{"compound": "polar tetragonal (P4mm) BaTiO₃(001) slab between the (001) faces of two short-circuited iron electrodes", "system": "16 cation planes thick, ending in TiO2 below and BaO above, bcc Fe strained to fit the film, abrupt single-domain model", "method": "r2SCAN+rVV10", "remark": "not checked against measurements", "lowest eigenvalue of the in-plane strain tensor of the electrode matched to the film (tension positive) [%]": -1.9, "maximum principal strain of the electrode matched to the film (tensile positive) [%]": -1.9}
{"compound": "polar tetragonal (P4mm) KNbO₃(001) slab between the (001) faces of two short-circuited gold electrodes", "system": "film 16 cation planes thick, bottom/top terminal layers NbO₂/KO, fcc Au electrodes adopting the film's in-plane lattice parameter, abrupt, single-domain", "method": "r2SCAN+rVV10", "remark": "not checked against measurements", "lowest eigenvalue of the in-plane strain tensor of the electrode matched to the film (tension positive) [%]": -3.5, "maximum principal strain of the electrode matched to the film (tensile positive) [%]": -3.5}
{"compound": "wurtzite AlN(0001) sandwiched between short-circuited Ru(0001) electrodes", "system": "16 cation planes thick, hcp Ru strained to fit the film, abrupt single-domain model", "method": "r2SCAN+rVV10", "remark": "not checked against measurements", "lowest eigenvalue of the in-plane strain tensor of the electrode matched to the film (tension positive) [%]": -0.5, "maximum principal strain of the electrode matched to the film (tensile positive) [%]": -0.5}